DFT results

r²SCAN shifted to the HSE06 gap predicts that NaHoS2 (space group R-3m) has a static index of refraction (electronic only) of 2.20, an electronic part of the relative permittivity (ε_el) of 4.85, an index of refraction n for 589 nm light of 2.30, a Δn(λ → ∞) of 0.111, an optical birefringence at 589 nm of 0.136 and an Abbe value of 17.
r²SCAN shifted to the HSE06 gap + spin-orbit coupling gives trigonal Y₂H₂IBr₃ (space group P3m1) a static index of refraction (electronic only) of 2.15, an electronic part of the relative permittivity (ε_el) of 4.61, an index of refraction n for 589 nm light of 2.22, a Δn(λ → ∞) of 0.060, an optical birefringence at 589 nm of 0.076 and an Abbe value of 20.
r²SCAN+rVV10 shifted to the HSE06 gap predicts that NaAgPbCl4 (space group Imma) has a static index of refraction (electronic only) of 1.88, an electronic part of the relative permittivity (ε_el) of 3.53, an index of refraction n for 589 nm light of 1.93, a Δn(λ → ∞) of 0.040, an optical birefringence at 589 nm of 0.042 and an Abbe value of 25.
r²SCAN+U shifted to the HSE06 gap gives trigonal MgInMoF₆ (space group P-31c) a static index of refraction (electronic only) of 1.63, an electronic part of the relative permittivity (ε_el) of 2.67, an index of refraction n for 589 nm light of 1.67, a Δn(λ → ∞) of 0.027, an optical birefringence at 589 nm of 0.036 and an Abbe value of 22.